Task: estimate the ωB97M-V/SMD//B3LYP-D4 with no outer waters and a literature proton hydration energy result for the aqueous half-reaction [CeF6]²⁻ + e⁻ ⇌ [CeF6]³⁻ (remark: this method missed its lab check; the method's mean absolute error on like measurements is 0.49 V).
Answer: standard electrode potential relative to the standard hydrogen electrode (SHE) -0.29 V

Task: estimate the TASK result for a Si dangling bond (backed by two N and one O) near the interface of Si4O5N2 on Si(001) (1.9 Å into the amorphous Si4O5N2 from interface 1) (remark: one site in one model; the same calculation in HSE06 missed its lab check).
Answer: Hubbard U of the defect level, U_eff, with q = 0 as the middle charge state 0.92 eV

Q: What does ωB97X-D3(BJ) give for the gas-phase reaction SiCl3(CH2CH2CH3) + SiF(OSiH3)3 → SiFCl2(CH2CH2CH3) + SiCl(OSiH3)3 (second reactant: a molecular model of a fluoride; surface modeled: silica)?
A: The molar reaction entropy ΔrS at T = 298 K and p = 1 bar is 25.1 J/(mol K) and the zero-point energy correction to the reaction enthalpy is -1.1 kJ/mol.

Task: estimate the r²SCAN result for B on Si's site next to C on N's site in beta-Si3N4 [P63/m] (charge 0, on the N site with 3 Si at 1.73 Å).
Answer: Bader charge of one N atom 1.9 Å from the defect center -2.26 e, Bader charge of one N atom 2.0 Å from the defect center -2.26 e, Bader charge of one N atom 2.2 Å from the defect center -2.24 e, Bader charge of one N atom 2.3 Å from the defect center -1.94 e, Si Bader charge averaged over 2 atoms located 2.4 Å from the center of the defect 3.00 e and Bader charge of one Si atom 2.6 Å from the defect center 3.06 e